Task: estimate the r2SCAN+U and HSE06 result for MnInO3 [P63cm].
Answer: optical dielectric constant 4.90, lattice contribution to the static dielectric constant 11.1, real part of the refractive index 2.21, birefringence magnitude 0.106, R (below Eg) 0.143 and high-frequency polarizability α∞ 7.82 Å³ per formula unit

Q: What does HSE give for tetragonal Al2BeSiN4 [I-42m]?
A: The optical dielectric constant is 4.21, the real part of the refractive index is 2.05, the birefringence magnitude is 0.000, the R (below Eg) is 0.119 and the high-frequency polarizability α∞ is 9.29 Å³ per formula unit.

Q: What does r2SCAN and r2SCAN+rVV10 give for Ag(C8H6ON4S)(PF6) [Cm] (remark: has imaginary modes)?
A: The optical dielectric constant is 3.09, the real part of the refractive index is 1.76, the birefringence magnitude is 0.235, the R (below Eg) is 0.075, the high-frequency polarizability α∞ is 28.8 Å³ per formula unit and the highest polar longitudinal optical phonon frequency is 3244 1/cm.

Q: What does r²SCAN give for orthorhombic Hg2GeO4 [Fddd]?
A: The optical dielectric constant is 4.60, the lattice contribution to the static dielectric constant is 6.03, the real part of the refractive index is 2.14, the birefringence magnitude is 0.253, the R (below Eg) is 0.132 and the high-frequency polarizability α∞ is 13.5 Å³ per formula unit.

Task: estimate the HSE result for pyrochlore Tc2Nd2O7.
Answer: optical dielectric constant 5.35, real part of the refractive index 2.31, birefringence magnitude 0.000, R (below Eg) 0.157 and high-frequency polarizability α∞ 20.2 Å³ per formula unit

Task: estimate the HSE result for Ba2CoSi2O7 [P-421m].
Answer: optical dielectric constant 2.88, real part of the refractive index 1.70, birefringence magnitude 0.009, R (below Eg) 0.067 and high-frequency polarizability α∞ 16.9 Å³ per formula unit